crystal & theory & remark & ΔE of reaction with adsorbates at infinite separation [eV] \\
\hline
the reaction Hf(CpH)(NH2)Cl2* → Hf(CpH)Cl2* + NH2* on Hf/N-terminated HfN(100) & RPBE//rev-vdW-DF2 & this method puts whole depositions too far uphill & 0.47 \\